First-principles data

* elemental silicon, Mn at a substitutional site, ground-state structure at each charge state q: DFT (r2SCAN) (remark: one charge would lose its carrier to a band) E(-1/-2) - E_VBM 0.90 eV, rate of change with pressure of ET − EV for the (-1/-2) level 7 meV/GPa, pressure coefficient of EC − ε(-1/-2) -25 meV/GPa
* monoclinic HfO2 [P21/c], Zr on Hf's site next to a vacancy of O, on the O site with 3 Hf neighbours at a mean 2.08 Å, net spin 0 μB at charge +2 and 1 μB at charge +1: DD-r2SCAN E(+2/+1) - E_VBM 3.99 eV, E_CBM - E(+2/+1) 2.59 eV
* 2H-WS2 [P63/mmc], N on S's site: DD-RSH-CAM (remark: may be too deep; this method missed its lab check) E(0/-1) - E_VBM 0.37 eV, E_CBM - E(0/-1) 1.25 eV
* alpha-gallium sesquioxide [#167], As atom occupying an O lattice site: DD-RSH-CAM (remark: the host's gap may be too wide; this method missed its lab check) E(+5/+4) - E_VBM 3.17 eV, E_CBM - E(+5/+4) 2.73 eV, E(+4/+3) - E_VBM 3.49 eV, E_CBM - E(+4/+3) 2.41 eV, E(+3/+1) - E_VBM 3.84 eV, E_CBM - E(+3/+1) 2.07 eV
* B-ditantalum pentoxide, Se atom occupying an O lattice site, Wyckoff position 8f, coordinated by 2 Ta at 1.92 Å on average: G0W0@r2SCAN + r2SCAN relaxation energies (remark: an unsure finite-size correction; the host's gap is unsure; not converged with the cell's size; not checked against measurements) E(+6/+4) - E_VBM 1.79 eV
* an extra Na atom in hydrogenated amorphous silicon carbonitride (SiCN:H) with 39% H, mean over cells' lowest sites: HSE06 on r2SCAN geometries (remark: not checked against measurements; the glass is a bond-switching model; charge or spin leaves the guest in some cells) E(+1/0) - E_VBM 3.50 eV
* substitutional Rh on the Mo site in freestanding 2H-MoSe2 monolayer: rev-vdW-DF2 (remark: such values missed their lab check) E(+2/+1) - E_VBM -0.36 eV, E_CBM - E(+2/+1) 1.85 eV, CTL (+2/+1) w.r.t. vacuum -5.89 eV, E(+1/0) - E_VBM 0.34 eV, E_CBM - E(+1/0) 1.15 eV, CTL (+1/0) w.r.t. vacuum -5.19 eV
* h-boron nitride, Pb atom occupying a B lattice site: r2SCAN+rVV10 with HSE06 band edges + a polaron self-interaction correction (remark: spin-orbit coupling matters here, and is left out; the host's gap may be too narrow; this method missed its lab check) E(0/-1) - E_VBM 2.27 eV, E_CBM - E(0/-1) 3.24 eV
* tetragonal germanium(IV) oxide, As atom occupying a Ge lattice site paired with a F atom occupying an O lattice site, ground-state structure at each charge state q: DD-r2SCAN (remark: the pair may not be bound; its two charges lie on unlike sites or axes; not checked against measurements) E(+2/0) - E_VBM 3.57 eV, rate of change with pressure of ET − EV for the (+2/0) level 25 meV/GPa, pressure coefficient of EC − ε(+2/0) 27 meV/GPa
* Cu_Sn in free-standing monolayer 1T-SnS2: r2SCAN+rVV10 (remark: such values missed their lab check) E(0/-1) - E_VBM 1.08 eV, E_CBM - E(0/-1) 0.87 eV, CTL (0/-1) w.r.t. vacuum -6.03 eV, E(-1/-2) - E_VBM 2.45 eV, E_CBM - E(-1/-2) -0.49 eV, CTL (-1/-2) w.r.t. vacuum -4.67 eV
* beta-trisilicon tetranitride, N on the Si site, total magnetic moment 1 μB for q = 0 and 0 μB for q = -1, metastable configuration at q = -1: DD-r2SCAN E(0/-1) - E_VBM 2.88 eV, E_CBM - E(0/-1) 4.07 eV
* cubic strontium titanium trioxide [#221], Ru atom occupying a Ti lattice site: G0W0@r2SCAN + r2SCAN relaxation energies (remark: less sure for a partly filled d or f shell; a charge may not be stable; the host's gap is unsure; not converged with the cell's size; not checked against measurements) E(-1/-2) - E_VBM 2.56 eV